## HfNb₂C₃ in I4/mmm, (001) surface
r²SCAN results
work function: 3.6 eV